Computed values

[r2SCAN+rVV10] InMnCuSe3 (C2221): computed energy gap = 0.78 eV
[r2SCAN] aluminate sodalite Al6Sr4O12Se: computed energy gap = 3.52 eV
[HSE06] Al3LaCaO7 (P21): computed energy gap = 6.01 eV
[DD-RSH-CAM with spin-orbit coupling] AlLaCaO4 (P212121): computed energy gap = 6.88 eV
[r2SCAN] TiSc3O6 (R-3): computed energy gap = 0.54 eV
[r2SCAN0] ordered Hf0.0625Zr0.9375O2 (P1): computed energy gap = 6.61 eV
[HSEsol] Mg3Te2Se (Cc): computed energy gap = 3.13 eV
[HSE06] Na3SI (Pnma): computed energy gap = 3.56 eV